Simulation summary

[DFT (r2SCAN)] Co3B (#62): permittivity at 633 nm (ε1) = -5.5, permittivity at 633 nm (ε2) = 26